DFT results

compound  case  theory  remark  Ea of the reverse step, with the products adsorbed apart as the reference [eV]
reaction H2* + Cl* → HCl* + H* on Al-terminated θ-CuAl2(001) precovered with 9.6 Cl per nm²  slab cell with a surface area of 1.46 nm²  r²SCAN+rVV10//rev-vdW-DF2  the same calculation in rev-vdW-DF2 missed its lab check on clean surfaces' barriers; the surface itself rearranges; the layer has a lower arrangement that the search missed; the barrier may be too high, as the path starts above the reactants' lowest state; may include a further rebuilding of the surface  0.78
SiH4* dissociation into SiH3* and H* on the Si-terminated (112) surface of tetragonal MoSi2 with 14.5 preadsorbed F atoms per nm²  slab cell with a surface area of 1.24 nm²  r²SCAN+rVV10//rev-vdW-DF2  the same calculation in rev-vdW-DF2 missed its lab check on clean surfaces' barriers; the surface itself rearranges; the layer rearranges into a higher form than its reference, and a lower one may exist; an adsorbed state may be short-lived; the layer has a lower arrangement that the search missed; the barrier may be too high, as the path starts above the reactants' lowest state; the saddle has no imaginary mode on a rigid slab; may include a further rebuilding of the surface  1.07
reaction BH3* + F* → BH2* + HF* on Mo(110) precovered with 7.1 F per nm²  slab cell with a surface area of 1.12 nm²  optB88-vdW//rev-vdW-DF2  the same calculation in rev-vdW-DF2 missed its lab check on clean surfaces' barriers; the layer rearranges into a higher form than its reference, and a lower one may exist; an adsorbed state may be short-lived  0.42
reaction N2H4* + Cl* → NH2NH* + HCl* on Rh(111) precovered with 4.0 Cl per nm²  slab cell with a surface area of 1.01 nm²  rev-vdW-DF2  this method missed its lab check on clean surfaces' barriers; an adsorbed state may be short-lived  0.26
reaction chd* → cyclo[CH2CHCHCHCHCH]* + H* on Ru(0001) precovered with 9.8 O per nm²  1.02 nm² cell, chd: 1,3-cyclohexadiene  RPBE//rev-vdW-DF2  an adsorbed state may be short-lived  0.57
reaction Sc(cyclo[C(CH2)CHCHCHCH])* → Sc* + cyclo[C(CH2)CHCHCHCH]* on Al/Sc-terminated Al3Sc(111) precovered with 12.1 N per nm²  slab cell with a surface area of 1.16 nm²  optB88-vdW//rev-vdW-DF2  the same calculation in rev-vdW-DF2 missed its lab check on clean surfaces' barriers; the surface itself rearranges; the layer rearranges into a higher form than its reference, and a lower one may exist; the layer rearranges into a lower form than its reference; the layer has a lower arrangement that the search missed; counts from the reactant's rearranged layer; the top may be too high, as its layer is in a higher form than the reactant's; may include a further rebuilding of the surface  2.70
CH2* → CH* + H* on Ir(111) already carrying 3.9 × 10¹⁴ C adatoms/cm²  slab cell with a surface area of 1.03 nm²  RPBE//rev-vdW-DF2  the layer rearranges into a lower form than its reference; the search may have missed a lower arrangement of the layer  0.47
reaction Ni(CH2CHCH2)(Cp)* → Ni(cyclo[CCHCHCHCH])(CH2CHCH2)* + H* on Al/Ni-terminated NiAl(110) precovered with 3.2 I per nm²  slab cell with a surface area of 0.94 nm²  RPBE//rev-vdW-DF2  the layer rearranges into a higher form than its reference, and a lower one may exist  0.60